| Crystal | Symmetry | Case | Method | Remark | B0 [GPa] | experimental value |
|---|---|---|---|---|---|---|
| SrScFeMnO6 | R3, rhombohedral | - | PET-OMat-S (machine-learned potential) | - | 143 | - |
| YSc2InN4 | P2/m | - | DFT-PBE | - | 175 | - |
| GaN (gallium mononitride) | - | - | DFT (LDA) | - | 199 | bulk modulus 195 GPa (wurtzite) |
| HgBe2SeTe2 | I-4m2 | - | WC | doubtful | 67 | - |
| InGa3Se4 | P3m1, trigonal | - | PBE+D3(BJ) | - | 30 | - |
| Y5Al3N8 | C2/m, monoclinic | - | PET-OMat-S (machine-learned potential) | - | 108 | - |
| ReSSe | R3m | - | rev-vdW-DF2 | - | 50 | - |
| Ir (iridium) | - | - | DFT-PBEsol | - | 388 | bulk modulus 360 GPa (fcc, powder, 298 K, XRD compression EoS fit) |
| Sn2ZnSe3 | P-3m1, trigonal | - | PET-OMAD-S (machine-learned potential) | - | 58 | - |
| Ag6GeMoS8 | Pm, monoclinic | - | PET-OMat-S (machine-learned potential) | - | 47 | - |
| TiSn2S5Se | P3m1, trigonal | - | PBE+D3(BJ) | - | 39 | - |
| Th2InH4 | I4/mcm, tetragonal | on the lattice of Th2AlH4 | MACE-MPA-0 (machine-learned potential) | - | 121 | - |
| NaCl-type copper monobromide | - | - | optB88-vdW | - | 49 | CuBr (zincblende, F-43m): bulk modulus 39 GPa |
| La3PbC | Pm-3m, cubic | - | DFT (LDA) | - | 69 | - |
| K6TaNbSe8 | R3, rhombohedral | - | PET-MAD-S 1.6 (machine-learned potential) | - | 17 | - |
| MgZnO2 | R-3m, rhombohedral | - | rigid-ion Morse (force field) | - | 179 | - |